formula	space group	case	method	average DOS within approximately ±0.4 eV of the Fermi level [states/eV per atom]
LaScNi2Sn2	C2/m	neutral C interstitial, 24-atom cell	r²SCAN+rVV10	0.525
Sc<sub>2</sub>ZrCoCu<sub>2</sub>Al<sub>3</sub>	Amm2	neutral missing Zr atom, 36-atom supercell	HSE06	0.605